1. Cs2MoO2S2 (C2/c): DFT-HSE06 volume 30.4 Å³/atom
2. KHBr2 (I4/mcm): HSE12s volume 28.5 Å³/atom
3. WMnFeAl (F-43m): MACE-MPA-0 (machine-learned potential) volume 12.7 Å³/atom
4. SrCuO4 (P-1): SevenNet-0 (machine-learned potential) volume 13.7 Å³/atom